When ThMn4Al8 (I4/mmm) is calculated with r2SCAN, the shear modulus G is 75 GPa and the modulus of elasticity in tension is 178 GPa. We ran r2SCAN+rVV10 on Li<sub>5</sub>InSn (R3m) and found that its shear modulus G is 25 GPa and its modulus of elasticity in tension is 58 GPa. When MnCuAl<sub>2</sub> (I4/mmm) is calculated with r2SCAN, the shear modulus G is 47 GPa and the modulus of elasticity in tension is 123 GPa. When ZrNiIr (P6<sub>3</sub>/mmc) is calculated with r2SCAN, the shear modulus G is 71 GPa and the modulus of elasticity in tension is 192 GPa. When Y<sub>3</sub>SnSe<sub>2</sub> (P-3m1) is calculated with r2SCAN, the shear modulus G is 39 GPa and the modulus of elasticity in tension is 97 GPa. We ran r2SCAN on TiNb<sub>5</sub> (C2/m) and found that its shear modulus G is 26 GPa and its modulus of elasticity in tension is 74 GPa. When Ag3TeSe (R32) is calculated with r2SCAN, the shear modulus G is 16 GPa and the modulus of elasticity in tension is 43 GPa. When Li<sub>4</sub>Zn(AsO<sub>4</sub>)<sub>2</sub> (P2<sub>1</sub>/c) is calculated with r2SCAN+U, the shear modulus G is 32 GPa and the modulus of elasticity in tension is 81 GPa.